{"compound": "(0001)-oriented rhombohedral TiMo4 surface", "space_group": "R-3m, No. 166", "system": "slab thickness = 9.1 Å", "method": "EAM (force field)", "specific surface energy [J m⁻²]": 2.8}
{"compound": "(100)-oriented monoclinic In2GaAl2As5 surface", "space_group": "C2, No. 5", "system": "slab thickness = 4.6 Å", "method": "SevenNet-0 (machine-learned potential)", "specific surface energy [J m⁻²]": 0.7}